At the r²SCAN level, the S-Mn pair (S_N–Mn_Ga) in hexagonal gallium nitride (lowest-energy configuration for each charge state) (remark: its two charges lie on unlike sites or axes; not checked against measurements) shows a (1+/0) CTL above the VBM of 1.06 eV, a pressure coefficient of the (+1/0) transition level relative to the valence band maximum of 10 meV/GPa and a pressure coefficient of the energy separation from the (+1/0) level up to the CBM of 26 meV/GPa. At the DD-r2SCAN level, Al on Hf's site next to a vacancy of O in monoclinic HfO2 [P21/c] (on the O site with 4 Hf neighbours at a mean 2.20 Å, net spin 0 μB at charge -1 and 1 μB at charge -2) (remark: the pair isn't bound at some charges) shows a (1-/2-) CTL above the VBM of 6.11 eV and a (1-/2-) CTL below the CBM of 0.47 eV.